{"compound": "4-atom Ni cluster on TiN(111) terminated by a complete O layer at the positions of the next N layer", "system": "energetically best arrangement flat on the substrate", "method": "r2SCAN+rVV10", "remark": "an idealized termination", "minimum Ni-Ni interatomic distance in the cluster [angstrom]": 2.26, "shortest bond length to surface O [angstrom]": 1.86, "cluster net charge from Bader analysis [e]": 1.48, "net spin magnetisation of the cluster by Hirshfeld partitioning [Bohr magnetons]": 4.2, "energy to detach the cluster from the support with its shape held frozen (positive if bound) [eV]": 4.77}
{"compound": "3-atom nickel cluster on the (110) surface of molybdenum", "system": "energetically best arrangement flat on the substrate", "method": "r2SCAN+rVV10", "minimum Ni-Ni interatomic distance in the cluster [angstrom]": 2.50, "shortest bond length to surface Mo [angstrom]": 2.36, "cluster net charge from Bader analysis [e]": -1.15, "net spin magnetisation of the cluster by Hirshfeld partitioning [Bohr magnetons]": 0.0, "energy to detach the cluster from the support with its shape held frozen (positive if bound) [eV]": 10.44}
{"compound": "cluster of 4 Ni atoms on the clean (100) surface of distorted cubic TaN", "system": "energetically best arrangement flat on the substrate", "method": "DFT (PBEsol)", "remark": "a soft, vacancy-free slab, unlike the real crystal; the flat form isn't level", "minimum Ni-Ni interatomic distance in the cluster [angstrom]": 2.31, "shortest bond length to surface N [angstrom]": 1.82, "cluster net charge from Bader analysis [e]": -0.55, "net spin magnetisation of the cluster by Hirshfeld partitioning [Bohr magnetons]": 0.0, "energy to detach the cluster from the support with its shape held frozen (positive if bound) [eV]": 9.07}